Simulation summary

Ga₂Si₂Y₃ in C2/m
functional: DFT-r2SCAN
(ρλ)_max (worst transport axis): 41.6 ×10⁻¹⁶ Ω m²